Simulation summary

rev-vdW-DF2 run on CH3* ⟶ CH2* + H* on a 15.8 nm⁻² Si-precovered, Si-terminated PtSi(011) surface (b < a < c), lateral cell area: 1.58 nm² (remark: this method missed its lab check on clean surfaces' barriers; the surface itself rearranges; the layer rearranges into a lower form than its reference; an adsorbed state may be short-lived; the barrier may be too high, as the path starts above the reactants' lowest state; the search may have missed a lower arrangement of the layer) finished: reverse activation barrier from the separately adsorbed products = 2.09 eV
RPBE//rev-vdW-DF2 run on splitting of adsorbed O2 into 2 adsorbed oxygen atoms on the rhodium (211) surface bearing 1.7 acetylacetonate groups per square nanometer, 1.78 nm² cell, acac: acetylacetonate finished: reverse activation barrier from the separately adsorbed products = 2.53 eV
RPBE//rev-vdW-DF2 run on H loss from Si3H8* to give SiH3SiHSiH3* and H* on the Si-terminated (112) facet of tetragonal-phase WSi2 already carrying 18.5 W adatoms per nm², lateral cell area: 1.24 nm² (remark: an adsorbate has partly split; an adsorbed state may be short-lived; the layer is metastable; only an estimate, as no saddle converged; a reactant or product has no intact minimum; the top lies below the separated reactants or products) finished: reverse activation barrier from the separately adsorbed products = -0.30 eV
RPBE//rev-vdW-DF2 run on the reaction N2* → 2 N* on Ru(10-15) precovered with 8.9 NH per nm², 1.35 nm² cell (remark: the layer rearranges into a higher form than its reference, and a lower one may exist; the barrier may be too high, as the path starts above the reactants' lowest state) finished: reverse activation barrier from the separately adsorbed products = 0.40 eV
optB88-vdW//rev-vdW-DF2 run on decomposition of surface-bound CH3OH to surface-bound CH2OH and H on Mo(110) with 5.3 coadsorbed Cl atoms per nm², lateral cell area: 1.12 nm² (remark: the same calculation in rev-vdW-DF2 missed its lab check on clean surfaces' barriers; the layer rearranges into a higher form than its reference, and a lower one may exist; the barrier may be too high, as the path starts above the reactants' lowest state) finished: reverse activation barrier from the separately adsorbed products = 0.96 eV
RPBE//rev-vdW-DF2 run on dissociation of adsorbed N2O into adsorbed N2 and O on CH2CHCH2-precovered Ir(111) (2.9 CH2CHCH2 per nm²), lateral cell area: 1.03 nm² finished: reverse activation barrier from the separately adsorbed products = 1.96 eV, energy of the transition state relative to the gas-phase reactant = 0.31 eV, energy of the transition state less that on the clean surface, both relative to the gas = 0.01 eV
optB88-vdW//rev-vdW-DF2 run on the reaction Si3H8* → SiH3SiH2SiH2* + H* on Si-terminated CoSi2(111) precovered with 2.7 Me-amd per nm², 1.49 nm² cell, Me-amd: N,N'-dimethylacetamidinate (remark: the same calculation in rev-vdW-DF2 missed its lab check on clean surfaces' barriers; the layer rearranges into a lower form than its reference; the layer has a lower arrangement that the search missed) finished: reverse activation barrier from the separately adsorbed products = 1.62 eV
optB88-vdW//rev-vdW-DF2 run on MoOBr* → MoBr* + O* step on Mo3Si(110) with Si termination and 8.9 O per nm² preadsorbed, lateral cell area: 1.35 nm² (remark: the same calculation in rev-vdW-DF2 missed its lab check on clean surfaces' barriers; the surface itself rearranges; the layer rearranges into a lower form than its reference; the layer has a lower arrangement that the search missed; the layer rearranges into a higher form than its reference, and a lower one may exist) finished: reverse activation barrier from the separately adsorbed products = 1.05 eV
RPBE//rev-vdW-DF2 run on Cl loss from SiH3Cl* to give SiH3* and Cl* on the Si-terminated (112) facet of tetragonal-phase MoSi2 already carrying 16.9 F adatoms per nm², lateral cell area: 1.24 nm² (remark: the surface itself rearranges; the layer rearranges into a higher form than its reference, and a lower one may exist; the layer has a lower arrangement that the search missed; may include a further rebuilding of the surface) finished: reverse activation barrier from the separately adsorbed products = 1.53 eV
RPBE//rev-vdW-DF2 run on SiH2I2* → SiH2I* + I* on Co/Si-terminated CoSi(100) with 2.6 acac per nm², 1.56 nm² cell, acac: acetylacetonate (remark: the layer rearranges into a higher form than its reference, and a lower one may exist) finished: reverse activation barrier from the separately adsorbed products = 0.76 eV
rev-vdW-DF2 run on the reaction SiH3Cl* → SiH3* + Cl* on Si-terminated IrSi(011) (axes b < a < c) precovered with 7.6 Si per nm², 1.57 nm² cell (remark: this method missed its lab check on clean surfaces' barriers; the surface itself rearranges) finished: reverse activation barrier from the separately adsorbed products = 1.45 eV
r²SCAN+rVV10//rev-vdW-DF2 run on the reaction SiH3CH3* → SiH2CH3* + H* on Si-terminated NiSi2(111) precovered with 1.7 PF3 per nm², 1.15 nm² cell (remark: the same calculation in rev-vdW-DF2 missed its lab check on clean surfaces' barriers; an adsorbed state may be short-lived) finished: reverse activation barrier from the separately adsorbed products = 1.76 eV
rev-vdW-DF2 run on SiH2Cl2(ads) → SiH2Cl(ads) + Cl(ads) over Cl-precovered (7.2 per nm²) Ru/Si-terminated RuSi(110) of the CsCl type, lateral cell area: 0.97 nm² (remark: this method missed its lab check on clean surfaces' barriers; the saddle has no imaginary mode on a rigid slab; the surface itself rearranges; the layer rearranges into a higher form than its reference, and a lower one may exist; the saddle is mainly another motion than the bond's breaking) finished: reverse activation barrier from the separately adsorbed products = 0.57 eV, energy of the transition state relative to the gas-phase reactant = 0.17 eV, energy of the transition state less that on the clean surface, both relative to the gas = 0.93 eV
r²SCAN+rVV10//rev-vdW-DF2 run on CH2CHCH(ads) → CHCHCH(ads) + H(ads) on Ni-terminated δ-Ni2Si(100) (axes b < a < c), Si-precovered at 15.3 nm⁻², lateral cell area: 1.05 nm² (remark: the same calculation in rev-vdW-DF2 missed its lab check on clean surfaces' barriers) finished: reverse activation barrier from the separately adsorbed products = 1.37 eV, energy of the transition state less that on the clean surface, both relative to the gas = 0.69 eV
rev-vdW-DF2 run on Si3H8(ads) → SiH3SiHSiH3(ads) + H(ads) on TiSi2(111) (C54 phase, Si termination, I precoverage 5.9 nm⁻²), lateral cell area: 1.36 nm² (remark: this method missed its lab check on clean surfaces' barriers; the surface itself rearranges; the layer rearranges into a higher form than its reference, and a lower one may exist; the layer has a lower arrangement that the search missed) finished: reverse activation barrier from the separately adsorbed products = 1.19 eV
RPBE//rev-vdW-DF2 run on dissociation of adsorbed SiH4 into adsorbed SiH3 and H on the I-covered, Si-terminated TaSi2(10-12) surface (6.5 I nm⁻²), lateral cell area: 1.53 nm² (remark: the surface itself rearranges; the layer rearranges into a higher form than its reference, and a lower one may exist; an adsorbed state may be short-lived; the barrier may be far too high, as the path may not begin at the reactant's lowest pose; the search may have missed a lower arrangement of the layer; getting through the layer probably has a higher barrier) finished: reverse activation barrier from the separately adsorbed products = 0.47 eV
rev-vdW-DF2 run on reaction CO* → C* + O* on Si-terminated NbSi2(10-12) precovered with 11.7 O per nm², lateral cell area: 1.53 nm² (remark: this method missed its lab check on clean surfaces' barriers; the surface itself rearranges; the layer has a lower arrangement that the search missed; may include a further rebuilding of the surface) finished: reverse activation barrier from the separately adsorbed products = 1.19 eV
RPBE//rev-vdW-DF2 run on reaction Al(CH3)* → Al* + CH3* on Al-terminated Al3Ta(110) precovered with 17.2 Al per nm², lateral cell area: 1.4 nm² (remark: the surface itself rearranges; the saddle has no imaginary mode on a rigid slab) finished: reverse activation barrier from the separately adsorbed products = 0.37 eV
optB88-vdW//rev-vdW-DF2 run on the reaction SiH3Cl* → SiH2Cl* + H* on Ni/Si-terminated NiSi(111) precovered with 6.9 Cl per nm², 1.16 nm² cell (remark: the same calculation in rev-vdW-DF2 missed its lab check on clean surfaces' barriers; the layer rearranges into a higher form than its reference, and a lower one may exist) finished: reverse activation barrier from the separately adsorbed products = 0.63 eV